{"formula": "Hf4ZrN5", "sg": "I4/m", "case": "(110) surface, ending in half a plane of ZrN over HfN", "xc": "r2SCAN meta-GGA", "tensile surface stress averaged over directions [N/m]": 2.1}
{"formula": "Mg₄PdSr", "sg": "Pmma", "case": "(100) surface plane, terminated by a half-occupied layer of Mg, with Mg and SrMgPd beneath", "xc": "r2SCAN meta-GGA", "tensile surface stress averaged over directions [N/m]": 0.4}
{"formula": "AgK₂S₄Ta", "sg": "Fddd", "case": "(011) surface plane, K-terminated, with S beneath", "xc": "r2SCAN+rVV10", "tensile surface stress averaged over directions [N/m]": 0.1}
{"formula": "PdY", "sg": "Cmcm", "case": "(110) surface plane, Pd-terminated, with Y beneath", "xc": "r2SCAN meta-GGA", "tensile surface stress averaged over directions [N/m]": 0.9}
{"formula": "SrIrPtSn2", "sg": "P4/nmm", "case": "(100) surface, ending in SrIrPtSn2 over SrIrPtSn2", "xc": "r2SCAN meta-GGA", "tensile surface stress averaged over directions [N/m]": 1.4}
{"formula": "Ca3PtZn3", "sg": "C2/m", "case": "(100) surface, ending in Ca over Zn", "xc": "r2SCAN meta-GGA", "tensile surface stress averaged over directions [N/m]": 0.1}
{"formula": "AlH₆K₂Li", "sg": "R3̄m", "case": "(011̄2) surface plane, K-terminated, with H beneath", "xc": "r2SCAN meta-GGA", "tensile surface stress averaged over directions [N/m]": 0.1}
{"formula": "Co₈Pt₃", "sg": "C2/m", "case": "(312̄) surface plane, Co₈Pt₃-terminated, with Co₈Pt₃ beneath", "xc": "r2SCAN meta-GGA", "tensile surface stress averaged over directions [N/m]": 2.3}